Calculated properties

Within HSE06+D3(BJ), a sheet of Ta2ReS5Se (Cm) (2 layers) (remark: doubtful) is found to have a workfunction of 6.24 eV.
A (110)-oriented surface of ThNiPb (F4̄3m, #216) (thickness t = 7.0 Å) was studied in r²SCAN, where its workfunction equals 3.55 eV.
A (110)-oriented surface of Ir₂Co₂NiAl₅ (P2/m, #10) (thickness t = 10.6 Å) was studied in r²SCAN, where its workfunction equals 4.43 eV.
A film with its surfaces parallel to the (110) planes of TiRu₂Ni₃Al₄ (~8 Å thick, outermost Al replaced by Pt) was studied in PBEsol, where its workfunction equals 5.15 eV.
A (111)-oriented surface of Rb₂NbCl₆ (Fm3̄m, #225) (thickness t = 5.7 Å) was studied in r2SCAN+SOC, where its workfunction equals 3.95 eV.
A (110)-oriented surface of LaPt (Fm3̄m, #225) (thickness t = 4.2 Å) was studied in PBEsol, where its workfunction equals 3.32 eV.
The (110) surface of HfPd4Zn5 (P4/mmm) (4.4 Å film) was studied in HISS, where its workfunction equals 4.42 eV.
The (101) surface of IrCoGe4 (P4/mmm) (10.0 Å film) was studied in BLYP, where its workfunction equals 4.28 eV.